DFT results

## a-InGaZnO4 model prepared by cooling at 270 K/ps, O atom (bonded to 1 In and 2 Ga; 3.30 Å from the defect) at an O vacancy holding two H (charge +2; as one H on metal and a hydroxyl; the missing O was bonded to 2 In and 2 Ga; nearest metals Ga at 1.8 Å, In at 2.0 Å, Ga at 2.4 Å, In at 2.6 Å and In at 3.7 Å)
DFT (r2SCAN) results
remark: not checked against measurements; a learned potential made the glass; without the cell's charged background, about 0.2 eV higher per unit of positive charge; with the core hole its sign may differ
initial-state O 1s binding-energy shift (relative to its element's mean in the defect-free film): 0.21 eV
initial-state O 1s binding-energy shift (relative to the same atom without the defect): 0.09 eV